| compound | symmetry | case | method | remark | result |
|---|---|---|---|---|---|
| BiAlO3 | Pcca | - | HISS+SOC | - | calculated min. direct gap 3.892 eV |
| orthorhombic Cd2MgSe3 | Imm2 | - | N12 | - | calculated min. direct gap 1.165 eV |
| monoclinic Co3Ti | C2/m | Ta-on-Ti substitution (site 1 of 2), 1-in-9 replacement | r2SCAN meta-GGA | doubtful | substitutional energy 0.36 eV |
| orthorhombic CuSc2Si3 | Fmmm | Lu-on-Sc substitution (next to 2 Cu and 10 Si), 1-in-12 replacement | PET-OMAD-S (machine-learned potential) | - | substitutional energy 0.08 eV |